First-principles data

PBEsol0 run on Na2LiMoO3F3 [R3, rhombohedral] (remark: doubtful: the cell and its end members may not have kept one structure) finished: energy of mixing from Na3MoO3F3 and Li3MoO3F3 in the R3 structure = 8.818 meV/atom